DFT results

When the initial uptake of RuO4 after the inhibitor (dimethylamino)trimethylsilane (100 Pa; a full layer wherever it stays) on clean TiN(100) vs. a-SiO2 with 4.1 OH/nm² (gas-phase precursor at a pressure of 10 Pa) is calculated with transition-state theory on optB88-vdW//r2SCAN+rVV10 (no better than guessing on published processes) (remark: r2SCAN+rVV10 missed its lab check on sticking probabilities; first steps on ideal surfaces, not a film's selectivity; one patch of a glass that a learned potential made; the slab has a lower form; this approach missed its lab check on selectivity; uptake on SiO2 may be too high; uptake on TiN(100) may be too high), the log₁₀(r(TiN(100))/r(SiO2)), T = 150 °C is 12.8 and the log₁₀(r(TiN(100))/r(SiO2)), T = 250 °C is 11.5.